DFT results

At the harmonic transition-state theory on r2SCAN+rVV10//rev-vdW-DF2 level, CH3CH(CH3)OH* → CH3CH(CH2)OH* + H* on Ru(0001) precovered with 0.6 cymene nm⁻² (1.59 nm² cell, cymene: p-cymene) (remark: the same calculation in rev-vdW-DF2 missed its lab check on clean surfaces' barriers; any barrier to entering the layer is left out; may be too fast, as any rise to the separated fragments isn't counted) shows a decadic logarithm of the reactive sticking coefficient at 300 °C in the absence of blocking by the layer of -0.6.